cadmium platinum gallium germanide Cd3PtGa3Ge2 (space group P-62m), at 3 GPa by r2SCAN => volume 18 Å³/atom
V5Mo intermetallic (space group P-3m1) by r2SCAN => volume 14 Å³/atom